Within DFT (PBEsol), a sheet of GeSe is found to have an ionization energy of 4.31 eV.

A neutral H monovacancy (V$_{\mathrm{H}}$) in δ-H$_{2}$Ti (48-atom supercell) was studied in DFT (PBEsol), where its density of states within about 0.4 eV of the Fermi energy equals 0.463 states/eV per atom.

A (100) film of TiSi (about 11 Å thick) was studied in DFT (PBEsol) (remark: doubtful), where its density of states within about 0.2 eV of the Fermi energy equals 0.642 states/eV per atom.

Within DFT (LDA), CdInO$_{4}$Sc(11$\bar{2}$0) surface (space group R3m) (8.5 Å thick film) is found to have an ionization energy of 5.76 eV.

Within PBE0, a neutral Te monovacancy (V$_{\mathrm{Te}}$) (next to 1 In and 3 Li) in InLiTe$_{2}$ (space group P3m1) (36-atom supercell) is found to have a calculated largest energy gap near the Fermi level of 1.833 eV and a calculated gap between the highest occupied and lowest unoccupied levels of 1.833 eV. Measurements on undoped InLiTe2 (tetragonal, I-42d) find a band gap of 1.5 eV (direct).

A neutral H interstitial in MgAgSb (space group I-4m2) (under +1.2% of biaxial strain in the (001) plane, 24-atom cell, from the pure elements) was studied in PET-MAD-S 1.6 (machine-learned potential), where its defect formation enthalpy ΔH$_{f}$ equals 1.25 eV.

Within DFT (PBE), Ta2Nb4HgSn (space group Pm) is found to have an average volume per atom of 18.7 Å3/atom.

The (010) surface of LuSc2N3 (space group Immm) (4.6 Å film) was studied in DFT (PBE), where its electron affinity χ equals 2.67 eV.

Within DFT (r2SCAN), hexagonal Mg₄AsBr₃Cl₂ (space group P-62m) is found to have a lattice parameter a of 7.495 Å and a cell length c of 5.431 Å.

hexagonal B$_{2}$Re was studied in DFT (PBE), where its calculated VBM–CBM gap equals 0.00 eV.

rock-salt SeSn(110) surface (space group Fm$\bar{3}$m) (6.3 Å thick film) was studied in LAK, where its workfunction equals 3.90 eV. Experiment gives SeSn (Pnma) a work function of 3.9 eV.

MnP-type NiSi(001) surface (space group Pnma) (13.8 Å thick film) was studied in DFT (PBEsol), where its mean nearest-neighbour (NN) spacing equals 2.259 Å, its distance between the top and bottom atomic planes of the slab equals 12.30 Å and its minimum nearest-neighbour distance equals 2.223 Å.